Calculated properties

r²SCAN predicts that interstitial O near the interface of amorphous Al2O3 on amorphous SiO2 (0.1 Å into the amorphous SiO2 from interface 2, bonded to 1 Al + 1 O at charge +1, bonded to 3 Al at charge -2) (remark: one site in one model; one charge is only metastable; not converged with the cell's size; the same calculation in HSE06 missed its lab check) has a transition level above valence band of amorphous Al2O3 (+1/0) of -0.95 eV.